Formula & Symmetry & experimental value & Functional & Result \\
\hline
Bi$_3$La$_4$Ba$_2$N$_2$ & #139 & - & r2SCAN+rVV10 & bulk modulus 52 GPa \\
VCaO$_3$ & #2 & VCaO3 (Pnma): Debye temperature 368 K & r2SCAN+U & bulk over shear modulus 2.33; longitudinal sound speed 7.43 km/s; transverse sound speed 3.88 km/s; mean sound speed 4.34 km/s; Debye temperature 566 K; minimum lattice thermal conductivity 1.6 W/(m K) \\